DFT results

[DFT-PBEsol] monoclinic ZrO2, point defect Ge_Zr, neutral: Ge–O distance (4th nearest O atom) = 1.97 Å, Ge–O stretching force constant for the 4th nearest O atom = 2.9 eV/Å², Ge–O distance (5th nearest O atom) = 2.00 Å, Ge–O stretching force constant for the 5th nearest O atom = 2.1 eV/Å², Ge–O distance (6th nearest O atom) = 2.13 Å, Ge–O stretching force constant for the 6th nearest O atom = -2.6 eV/Å²